compound & case & functional & remark & optical (+1 → 0) transition level above the o-HfO2 VBM [eV] & energy gained by relaxing the defect in charge state 0 from the geometry of charge state +1 [eV] & configuration-coordinate difference ΔQ between the +1 and 0 charge states [amu^½ Å] \\
\hline
oxygen interstitial near the interface between orthorhombic HfO2(100) and amorphous SiO2 & 1.2 Å inside a-SiO2 from interface 1, coordinated by 2 O (q = +2) or by 1 Hf and 1 Si (q = -2) & HSE06 hybrid DFT & one site in one model; includes a wider rearrangement of the stack; the defect moves or rebonds away from this site; its depth differs with its charge; this method missed its lab check; includes rebonding & 5.56 & 3.77 & 16.6 \\